First-principles data

Formula	Symmetry	Functional	Result
GaZn4Au3Sr2	P-4m2, #115	r2SCAN meta-GGA	unscreened Drude plasma energy 5.05 eV; smallest principal Drude plasma energy ħω_p 3.48 eV; first (lowest) plasmon energy 10.80 eV; plasmonic figure of merit −ε′/ε″ at 633 nm 0.86; percentage of solar radiation absorbed by an opaque slab 27 %; daylight transmission at 10 nm thickness 25 %
AlAg3Sc4	R-3m, #166	r2SCAN meta-GGA	unscreened Drude plasma energy 4.16 eV; smallest principal Drude plasma energy ħω_p 3.69 eV; first (lowest) plasmon energy 12.06 eV; plasmonic figure of merit −ε′/ε″ at 633 nm 0.01; percentage of solar radiation absorbed by an opaque slab 46 %; daylight transmission at 10 nm thickness 36 %
Cd2BaLi2Ge2	R-3m, #166	r2SCAN meta-GGA	unscreened Drude plasma energy 2.69 eV; smallest principal Drude plasma energy ħω_p 2.12 eV; first (lowest) plasmon energy 10.53 eV; percentage of solar radiation absorbed by an opaque slab 57 %; daylight transmission at 10 nm thickness 32 %; width of the hyperbolic frequency range 0.00 eV
GaIn5Zn	C2/c, #15	r2SCAN meta-GGA	unscreened Drude plasma energy 7.17 eV; smallest principal Drude plasma energy ħω_p 6.62 eV; first (lowest) plasmon energy 11.32 eV; plasmonic figure of merit −ε′/ε″ at 633 nm 2.5; percentage of solar radiation absorbed by an opaque slab 10 %; daylight transmission at 10 nm thickness 14 %
Pt5LaGe2	Immm, #71	r2SCAN meta-GGA	unscreened Drude plasma energy 3.55 eV; smallest principal Drude plasma energy ħω_p 3.39 eV; first (lowest) plasmon energy 14.68 eV; percentage of solar radiation absorbed by an opaque slab 44 %; daylight transmission at 10 nm thickness 24 %; width of the hyperbolic frequency range 0.00 eV
RhMnAs2	P-3m1, #164	r2SCAN meta-GGA	unscreened Drude plasma energy 4.81 eV; smallest principal Drude plasma energy ħω_p 4.51 eV; first (lowest) plasmon energy 19.21 eV; percentage of solar radiation absorbed by an opaque slab 43 %; daylight transmission at 10 nm thickness 25 %; width of the hyperbolic frequency range 0.00 eV
TiVWMo3	P21/m	r2SCAN meta-GGA	unscreened Drude plasma energy 5.48 eV; smallest principal Drude plasma energy ħω_p 4.73 eV; first (lowest) plasmon energy 11.30 eV; plasmonic figure of merit −ε′/ε″ at 633 nm 0.08; percentage of solar radiation absorbed by an opaque slab 34 %; daylight transmission at 10 nm thickness 16 %
Ga2Sc	Imma, #74	r2SCAN meta-GGA	unscreened Drude plasma energy 4.36 eV; smallest principal Drude plasma energy ħω_p 4.01 eV; first (lowest) plasmon energy 14.70 eV; percentage of solar radiation absorbed by an opaque slab 43 %; daylight transmission at 10 nm thickness 20 %; width of the hyperbolic frequency range 0.00 eV
Sc2BiS	R3m	r2SCAN meta-GGA	unscreened Drude plasma energy 3.43 eV; smallest principal Drude plasma energy ħω_p 2.39 eV; first (lowest) plasmon energy 17.17 eV; percentage of solar radiation absorbed by an opaque slab 50 %; daylight transmission at 10 nm thickness 29 %; width of the hyperbolic frequency range 0.09 eV
InZnIr	Pmmm, #47	r2SCAN meta-GGA	unscreened Drude plasma energy 6.85 eV; smallest principal Drude plasma energy ħω_p 5.60 eV; first (lowest) plasmon energy 12.95 eV; plasmonic figure of merit −ε′/ε″ at 633 nm 0.75; percentage of solar radiation absorbed by an opaque slab 38 %; daylight transmission at 10 nm thickness 63 %
Ru2La2Si	C2/c, #15	r2SCAN meta-GGA	unscreened Drude plasma energy 2.52 eV; smallest principal Drude plasma energy ħω_p 1.91 eV; first (lowest) plasmon energy 12.00 eV; percentage of solar radiation absorbed by an opaque slab 45 %; daylight transmission at 10 nm thickness 17 %; width of the hyperbolic frequency range 0.00 eV
InHgF	P4/nmm, #129	r2SCAN meta-GGA	unscreened Drude plasma energy 3.16 eV; smallest principal Drude plasma energy ħω_p 1.61 eV; first (lowest) plasmon energy 0.96 eV; interband threshold energy E_ib 1.57 eV; above-plasmon transparency window width 0.62 eV; percentage of solar radiation absorbed by an opaque slab 58 %
Au6La2Sr	P6/mmm, #191	r2SCAN meta-GGA	unscreened Drude plasma energy 4.47 eV; smallest principal Drude plasma energy ħω_p 3.56 eV; first (lowest) plasmon energy 11.38 eV; plasmonic figure of merit −ε′/ε″ at 633 nm 0.60; percentage of solar radiation absorbed by an opaque slab 41 %; daylight transmission at 10 nm thickness 44 %
InNi2Ba	Pmma, #51	r2SCAN meta-GGA	unscreened Drude plasma energy 3.72 eV; smallest principal Drude plasma energy ħω_p 3.44 eV; first (lowest) plasmon energy 10.69 eV; plasmonic figure of merit −ε′/ε″ at 633 nm 0.13; percentage of solar radiation absorbed by an opaque slab 42 %; daylight transmission at 10 nm thickness 31 %
InAg5Ba6	Immm, #71	r2SCAN meta-GGA	unscreened Drude plasma energy 2.94 eV; smallest principal Drude plasma energy ħω_p 2.67 eV; first (lowest) plasmon energy 6.60 eV; percentage of solar radiation absorbed by an opaque slab 47 %; daylight transmission at 10 nm thickness 46 %; width of the hyperbolic frequency range 0.00 eV
Pd6In2Sb	P-62m	r2SCAN meta-GGA	unscreened Drude plasma energy 4.92 eV; smallest principal Drude plasma energy ħω_p 4.80 eV; plasmonic figure of merit −ε′/ε″ at 633 nm 0.18; percentage of solar radiation absorbed by an opaque slab 38 %; daylight transmission at 10 nm thickness 26 %; width of the hyperbolic frequency range 0.00 eV